Simulation summary

According to DFT (LDA), gamma-copper(I) chloride (remark: doubtful: it includes the strain energy of another functional's geometry) has a ΔH_f of -0.5 eV atom⁻¹. Experimentally, CuCl (F-43m) has a formation enthalpy of -32.5 kcal/mol (298 K).

According to PET-OMAD-S (machine-learned potential), Li6CuAl in P-6m2, #187 has a ΔH_f of 0.0 eV atom⁻¹.

According to PBE+D3(BJ), ordered InTe0.5Se0.5 in Cm, #8 has a ΔH_f of -0.4 eV atom⁻¹.

At the rev-vdW-DF2 level, a freestanding sheet of SnPb3O4 in I4mm, #107 (thickness 1 layer) shows a ΔH_f of -1.2 eV atom⁻¹.

At the DFT-PBE level, Si2CGe in Pmc2_1, #26 shows a ΔH_f of 0.2 eV atom⁻¹.

According to RPBE, Li3InGa in R3m, #160 has a ΔH_f of -0.3 eV atom⁻¹.

According to PET-MAD-S 1.6+D3(BJ) (machine-learned potential), ordered YInGa1.5Al0.5N4 in Pm, #6 has a ΔH_f of -0.8 eV atom⁻¹.

According to r2SCAN+D3(BJ)-ATM, a freestanding sheet of Hf4PtS8Se2 in Cm, #8 (thickness 1 layer) (remark: doubtful: it includes the strain energy of another functional's geometry) has a ΔH_f of -1.4 eV atom⁻¹.

According to RPBE, NaAgPdH4 in I-4m2, #119 has a ΔH_f of 0.0 eV atom⁻¹.

At the MACE-MPA-0 (machine-learned potential) level, ordered PbZr0.5Ti0.5O3 in Amm2, #38 shows a ΔH_f of -2.5 eV atom⁻¹.

At the DFT-PBEsol level, orthorhombic NiGe in Pnma (remark: doubtful: it includes the strain energy of another functional's geometry) shows a ΔH_f of -0.4 eV atom⁻¹.

At the RPBE level, SnSi3 in Pmma (remark: doubtful: it includes the strain energy of another functional's geometry) shows a ΔH_f of 0.1 eV atom⁻¹.

According to DFT (LDA), Fe2NiSe3 in P2_1/m, #11 (remark: doubtful: it includes the strain energy of another functional's geometry) has a ΔH_f of -0.2 eV atom⁻¹.

According to PET-MAD-S 1.6 (machine-learned potential), BaCu2S2 in I4/mmm, #139 has a ΔH_f of -1.2 eV atom⁻¹.

At the DFT-PBEsol level, Mg6P3Br2Cl in R32, #155 shows a ΔH_f of -0.8 eV atom⁻¹.

At the DFT-r2SCAN level, ordered Si0.25Ge0.75 in P3m1, #156 (remark: doubtful: it includes the strain energy of another functional's geometry) shows a ΔH_f of 0.0 eV atom⁻¹.